First-principles data

gaseous PbCl, name: lead monochloride
functional: binary-encounter-Bethe (BEB) theory on G0W0 levels//ωB97X-D3(BJ)
remark: this method missed its lab check; too low, as an outer core shell is left out
peak total electron-impact ionization cross section: 8.81 Å²

a 2-atom Nb cluster on Ta(110), lowest form found, unreacted with the surface
functional: DFT (PBEsol)
remark: the same calculation in r2SCAN+rVV10 missed its lab check; the program warned about an electronic state
binding energy per atom against free atoms (positive if bound): 6.90 eV

H/Si(110) with one H atop every surface Si atom, one impact of a neutral 25 eV Ar atom, normal-incidence trajectory, lateral offset 1.30 Å from H (1.2 Å above top) and 1.31 Å from Si (at top), T = 0 K, depths from the top host atom (positive into the slab)
functional: r2SCAN molecular dynamics
remark: one trajectory, not a mean
distance from the projectile to its nearest atom (at 365.3 fs): 3.17 Å

amorphous In-Ga-O with In:Ga = 1:1, O atom (bonded to 1 In and 2 Ga; to 1 In and 3 Ga without the defect; 3.58 Å from the defect) at interstitial H (charge +1; as a hydroxyl; nearest metals Ga at 2.3 Å, Ga at 2.5 Å, In at 2.7 Å, In at 2.8 Å and Ga at 3.3 Å)
functional: HSE06 on r2SCAN geometries
remark: such values missed their lab check; a learned potential made the glass; includes a lasting rearrangement of the glass
quadrupole coupling C_Q of ¹⁷O: 5.29 MHz

decomposition of TaI₅* to TaI₄* + I* over silicon-terminated TaSi₂(10-12) with preadsorbed tantalum (17.7 atoms/nm²), in-plane cell area 1.53 nm²
functional: r2SCAN+rVV10//rev-vdW-DF2
remark: the same calculation in rev-vdW-DF2 missed its lab check on clean surfaces' barriers; the layer has a lower arrangement that the search missed; the surface itself rearranges; the clean surface was searched harder than the layer; only an estimate, as no saddle converged; a reactant or product has no intact minimum; the clean surface's value is doubtful
energy of the transition state less that on the clean surface, both relative to the gas: -6.14 eV

Mo(CO)₆ on fluorinated wurtzite ZnO(10-10) with 11.9 F/nm², molecular adsorption, coverage 0.75 nm⁻²
functional: RPBE-D3//r2SCAN+rVV10
remark: not checked against measurements; the surface is metastable, as it has a lower form
adsorption energy (negative if bound): -0.52 eV

(-111) surface of monoclinic HfO₂, hydroxylated with 2.3 terminal and 2.3 bridging OH per nm², reaction OH* + NH3 → NH2* + H2O (surface group's replacement), in-plane supercell area of 1.31 nm²
functional: r2SCAN+rVV10
change in the cell's outward dipole (after the step, with any gaseous product gone, from the surface before the step): 0.19 e Å

clean Ru(0001) surface, Al atom (bonded to 3 Ru of the surface) of the adsorbed product of the step AlMe2* → AlMe* + Me* (earlier: AlMe3 monomer dissociates at its bond to Me), adsorbed at an areal density of 0.99/nm²
functional: r2SCAN+rVV10
remark: one Me had left the Al atom beforehand, which the equation doesn't show; the product may have lower forms
shortest bond length Al-Ru (to the surface): 2.44 Å
longest bond length Al-Ru (to the surface): 2.47 Å
height above the adsorbate-free surface's top heavy atom: 1.9 Å

PH₃ on GaAs(100)(2×2) terminated by As dimers carrying one H per dimer, molecular adsorption, coverage 0.78 nm⁻²
functional: r2SCAN+rVV10
net Bader charge on the adsorbate: 0.00 e
vacuum level shift on adsorption: -0.16 eV

polar orthorhombic (Pca21) Hf0.5Zr0.5O2 with uncompensated vacancies on 1.56% of the O sites, (111) film at 0% biaxial strain, one quasi-random Hf16Zr16O63 cell, lowest unconstrained path found for polarization reversal in 32 formula units
functional: HSE06 on r2SCAN+rVV10 geometries
remark: not checked against measurements; a path that begins at a vacancy wasn't tried
switching barrier: 56.6 meV per formula unit

bare Mo(110), N atom (in C2H6N; bonded to 2 C, and to 2 Mo of the surface) of the adsorbed product of the step Ta(NMe2)5 → Ta(NMe2)4* + NMe2*, coverage 0.89 per nm²
functional: RPBE ΔSCF on r2SCAN+rVV10 geometries
remark: not checked against measurements; the product may have lower forms
core-level N 1s binding-energy shift (relative to N bonded to 2 C and Ta in gaseous Ta(NMe2)5, a mean over 5 such atoms, after adding the adsorbate-free surface's work function): 0.24 eV

V_O defect in amorphous In-Ga-Sn oxide, In/Ga/Sn = 4/1/1, site-averaged (3 sites), O site coordinated by 3 In + 1 Sn
functional: HSE06 hybrid DFT
remark: a learned potential made the glass; not checked against measurements; the RPA puts such levels lower in energy; leaves out sites that trap nothing; some of its traps are shallow in r2SCAN, and may ionise in a larger cell
transition level below conduction band (+2/0): -0.48 eV
transition level below conduction band (+2/0, after any downhill hop at each charge): -0.88 eV
transition level below conduction band (+2/0, with both charges kept at one site): -0.12 eV

zincblende silicon carbide, B dopant on a Si site paired with a B dopant on a C site, 3C, charge state -1, point group C3v
functional: r2SCAN meta-GGA
mean distance from B to 3 C neighbours (for the defect's B nearest to C): 1.701 Å
mean distance from B to 3 Si neighbours (for the defect's B nearest to Si): 1.930 Å
net spin moment: 1 μB

monoclinic gallium oxide, missing Ga atom paired with a Hf dopant on a Ga site, at Ga sites with 4 O neighbors (average 1.84 Å) and 4 O neighbors (average 1.84 Å), spin moment 2 μB in the +2 charge state and 1 μB in the +1 charge state
functional: HISS
remark: one charge is never the lowest (negative U); the pair isn't bound at some charges; the carrier changes its orbital on the way; one vibration describes it poorly; the host also self-traps holes; from an extrapolated curve; such barriers missed their lab check, and real ones can be far lower
classical capture barrier from the configuration-coordinate curves (hole capture at charge +1): 0.01 eV

GaSe multilayer of 4 layers with stacking sequence AbbA, CaaC, AbbA, BaaB, stacking sequence read from the bottom up, capital letters denote anions
functional: rev-vdW-DF2
remark: not checked against measurements; sensitive to the choice of valence shells
interlayer binding energy (per interface): 15.58 meV/Å²

first transition state in the aqueous cleavage of the Si-O bond of Si(OH)3-OAs(OH)2 (a cluster model of arsenic-doped oxide) by water (helped by NH3), 3 further explicit waters, etchant at 1 mol/L, associative path; at this point: Si-O forms and H transfer
functional: ωB97M-V/SMD//B3LYP-D4
Si-O Wiberg bond order (bond to the leaving group): 0.70
intrinsic atomic orbital charge on the central Si: 1.84 e
intrinsic atomic orbital charge on the leaving O: -0.98 e
Si-O Wiberg bond order (forming bond): 0.40